First-principles data

At the r2SCAN+SOC level, the (11$\bar{2}$0) HfPo surface (P6$_{3}$/mmc, No. 194) (3.7 Å thick layer) shows a workfunction of 3.54 eV.

At the DFT (PBEsol) level, In$_{As}$ in Cu$_{3}$AsS$_{4}$ (P$\bar{4}$3m, No. 215) (1/4 substitution) shows a D(E) averaged from about 0.4 eV below to about 0.4 eV above E$_{F}$ of 0.431 states/eV per atom.

According to DD-RSH-CAM, Bi$_{Sn}$ in SnGaAgS$_{4}$ (I$\bar{4}$, No. 82) (1/5 substitution) (remark: doubtful) has a calculated widest gap in the density of states around E$_{F}$ of 1.206 eV.

At the MACE-MPA-0 (machine-learned potential) level, the (10-10) surface of Ti6Bi2P (P-62m) (18.8 Å film) shows a surface energy σ of 1.11 J/m2.

According to HSE12s, the (001) Sc$_{2}$O surface (I4$_{1}$/amd, No. 141) (12.0 Å thick layer) (remark: doubtful: it includes the strain energy of another functional's geometry) has a surface energy σ of 1.17 J/m2.

According to PET-OMat-S (machine-learned potential), V$_{3}$Mg$_{2}$O$_{8}$ (C2/m, No. 12) has a lowest zone-center optical phonon frequency (negative if imaginary) of 167.4 cm⁻¹.

According to r2SCAN+D3(BJ), the (11$\bar{2}$0) SnLiRbCl$_{6}$ surface (P312, No. 149) (9.7 Å thick layer) has a surface energy σ of 0.33 J/m2.

At the DFT (r2SCAN) level, the (11-20) surface of CsCrVCl6 (P312) (12.4 Å film) shows a net magnetic moment μ of 0.67 μB/atom.

At the SOGGA level, Rh$_{Ti}$ (3-fold site) in TiO (P$\bar{6}$2m, No. 189) (1/18 substitution) (remark: doubtful: it includes the strain energy of another functional's geometry) shows a substitutional energy of 4.00 eV.

According to DFT (r2SCAN), Pd$_{Pt}$[0] in Pd$_{2}$PtBa$_{4}$ (I$\bar{4}$2d, No. 122) (28-atom supercell) has a D(E) averaged from about 0.4 eV below to about 0.4 eV above E$_{F}$ of 0.547 states/eV per atom.

According to DFT (r2SCAN), ordered Hf$_{0.25}$Zr$_{0.75}$O$_{2}$ (C222, No. 21) has a cell length a of 5.669 Å, a unit-cell parameter b of 10.66 Å and a lattice constant c of 5.669 Å.

At the HISS+SOC level, GaPdMg$_{3}$ (Pmmn, No. 59) shows a calculated band gap E$_{g}$ of 0.00 eV.

According to vdW-DF2, I$_{Te}$ in V$_{2}$Te (P4/nmm, No. 129) (1/8 substitution) has a substitutional energy of 0.44 eV.

According to hybrid DFT (HSE06), the (010) surface of Sc3CoCu2 (Cmmm) (13.4 Å film) has a D(E) averaged from about 0.2 eV below to about 0.2 eV above E$_{F}$ of 0.491 states/eV per atom.

At the r2SCAN+SOC level, Sn$_{8}$Cu$_{3}$Au$_{5}$ (P3m1, No. 156) shows a D(E) averaged from about 0.4 eV below to about 0.4 eV above E$_{F}$ of 0.329 states/eV per atom.

At the HLE16 level, a sheet of Pb4O2SBr2 (C2/m) (1 layer) shows an ionization energy of 6.90 eV.

According to DFT (PBEsol), a neutral O vacancy (site 3 of 3) in La2NiPtO6 (P21/c) (40-atom cell) has a total magnetic moment per cell of 8 μB and a largest local spin magnetic moment μ$_{spin}$ of 1.434 μB.

At the DFT-LDA level, the (11$\bar{2}$0) NaIBr$_{2}$ surface (P6$_{3}$/mmc, No. 194) (6.9 Å thick layer) shows an ionization energy of 5.87 eV.

According to DFT (r2SCAN), Va$_{Y}$[0] in Ga$_{9}$AgY$_{2}$ (P4/mmm, No. 123) (24-atom supercell) has a mean radial shift ⟨Δr⟩ of the defect's first neighbours (negative if inward) of -0.154 Å and a largest displacement magnitude among host-lattice atoms of 0.583 Å.

At the r2SCAN+D3(BJ)-ATM level, the (010) surface of Sr3Cd2P4 (C2/m) (8.6 Å film) shows an ionization energy of 3.22 eV.

At the MACE-MPA-0 (machine-learned potential) level, Va$_{Ag}$[0] in AgBa$_{2}$B$_{2}$O$_{6}$ (C2/m, No. 12) (66-atom simulation cell, with respect to the elemental phases) shows a ΔE$_{f}$ of 0.44 eV.

According to r2SCAN+SOC, Hg$_{i}$[0] in HgFr$_{2}$F$_{6}$ (Fm$\bar{3}$m, No. 225) (36-atom simulation cell, with respect to the elemental phases) has a ΔE$_{f}$ of -5.66 eV.

At the DFT (PBEsol) level, the (110) surface of CrCo4 (I4/m) (3.9 Å film) (remark: doubtful) shows an average distance from each atom to its closest neighbor of 2.333 Å, a film thickness measured between the outermost atomic centers of 2.888 Å and a shortest interatomic distance of 2.324 Å.

At the N12-SX level, a 2D sheet of LaH$_{2}$I (P$\bar{3}$m1, No. 164) (thickness of 2 layers) shows an ionization energy of 6.27 eV.

At the WC level, the (001) Pd$_{4}$LaGe$_{2}$ surface (P4$_{2}$/mnm, No. 136) (9.8 Å thick layer) shows a D(E) averaged from about 0.2 eV below to about 0.2 eV above E$_{F}$ of 0.720 states/eV per atom.

At the rVV10 level, a 2D sheet of TaHf$_{2}$SSe$_{5}$ (Cm, No. 8) (thickness of 2 layers) shows a D(E) averaged from about 0.2 eV below to about 0.2 eV above E$_{F}$ of 0.341 states/eV per atom.

At the hybrid DFT (HSE06) level, Ni$_{6}$Pt$_{4}$YLa (Immm, No. 71) (remark: doubtful: the run may have ended in a false, metastable or unconverged electronic or spin state) shows a D(E) averaged from about 0.4 eV below to about 0.4 eV above E$_{F}$ of 0.289 states/eV per atom, a spin polarization around the Fermi energy of -12.79 % and a largest local spin magnetic moment μ$_{spin}$ of 1.041 μB.

According to DFT (r2SCAN), GaNiMgSr (R3m, No. 160) has a cell volume per atom of 23.3 Å3/atom.

At the r2SCAN+rVV10 level, Ru$_{Zn}$[0] in GaZnPdRu (F$\bar{4}$3m, No. 216) (32-atom simulation cell, with respect to the elemental phases) shows a ΔE$_{f}$ of 2.14 eV.

At the DFT (PBEsol) level, a (110)-oriented slab of Co$_{5}$Ir$_{4}$ (t$_{film}$ ≈ 11 Å, surface ∥ parent {100}_cubic, outermost Co → Rh) shows an average distance from each atom to its closest neighbor of 2.538 Å, a thickness d from the bottommost to the topmost atom of 9.283 Å and a shortest interatomic distance between a substituted site and the remainder of the film of 2.539 Å.

According to DFT (PBEsol), the (110) Al$_{2}$GaP$_{3}$ surface (C222$_{1}$, No. 20) (5.2 Å thick layer) has a calculated band gap E$_{g}$ of 1.55 eV.

According to HISS, Ir7SbSi10 (P1) (far pair) (remark: doubtful: the cells may differ in a second way, such as a distortion that only some of them made, so their differences needn't come from the stated change) has a D(E) averaged from about 0.4 eV below to about 0.4 eV above E$_{F}$ of 0.153 states/eV per atom.